Calculated properties

* Al<sub>2</sub>Ni<sub>8</sub>NbTa [P-4m2]: BEEF-vdW (remark: doubtful: it includes the strain energy of another functional's geometry) NbNi<sub>4</sub>Al–TaNi<sub>4</sub>Al mixing energy (F-43m endmembers as reference) -0.458 meV/atom